Computed values

r2SCAN gives F_O in low-density a-InGaZnO4 (5.53 g/cm³) (remark: a learned potential made the glass; not checked against measurements; some of its traps are shallow in r2SCAN, and may ionise in a larger cell) a σ[ε(+1/-1)], site-to-site of 0.24 eV.